Computed values

crystal	system	functional	remark	stable charge across the gap of 4H-SiC [e]
a Si vacancy with added 4 H near the interface of SiO2 on 4H-SiC(11-20)	2.3 Å into the 4H-SiC from interface 1	DFT-HSE06	one site in one model; shallow levels aren't counted	0.00